Computed values

## Sn2PtS2Se4, sheet, +3.2% biaxial strain in its plane
DFT (PBE) results
CBM depth below vacuum: 5.03 eV

## InGaSSe, free-standing 2D crystal
DFT (PBEsol) results
remark: doubtful
CBM depth below vacuum: 4.45 eV

## HfZrS2Se2, free-standing 2D crystal
RPBE results
CBM depth below vacuum: 5.14 eV

## SnO, free-standing 2D crystal, uniaxial strain ε_xx = +1.5%, x ∥ shortest lattice vector
HSE06@PBE results
CBM depth below vacuum: 2.18 eV

## SnCdSe2, sheet, on the lattice of SnGeSe2
HSE06 hybrid DFT results
remark: doubtful: the step to a band edge, which was taken from another method's bands, may not hold here
CBM depth below vacuum: 3.96 eV

## MoSTe, sheet, -2% biaxial strain in its plane
DFT (PBE) results
remark: doubtful
CBM depth below vacuum: 3.27 eV

## TiSSe, free-standing 2D crystal
r2SCAN meta-GGA results
CBM depth below vacuum: 5.73 eV

## WMoS4, free-standing 2D crystal, +3% equibiaxial in-plane strain
DFT (PBEsol) results
CBM depth below vacuum: 4.47 eV

## GeSe, sheet, +1.6% biaxial strain in its plane
DFT-LDA results
CBM depth below vacuum: 3.70 eV

## SnS2, sheet
LAK results
CBM depth below vacuum: 5.02 eV

## PtTe2, free-standing 2D crystal, uniaxial strain ε_xx = +1.5%, x ∥ shortest lattice vector
PBE0@PBE results
CBM depth below vacuum: 3.78 eV

## GeBi2S4, free-standing 2D crystal
HSE06 hybrid DFT results
remark: doubtful
CBM depth below vacuum: 5.99 eV

## Cd2SSe, free-standing 2D crystal
DFT (PBE) results
remark: doubtful
CBM depth below vacuum: 4.60 eV

## WMoS2Te2, free-standing 2D crystal, +3% equibiaxial in-plane strain
vdW-DF-cx results
CBM depth below vacuum: 4.34 eV

## MoSSe, free-standing 2D crystal
DFT (PBE) results
remark: doubtful
CBM depth below vacuum: 4.30 eV

## W2Se3S, free-standing 2D crystal, +1% equibiaxial in-plane strain
DFT (PBE) results
CBM depth below vacuum: 3.78 eV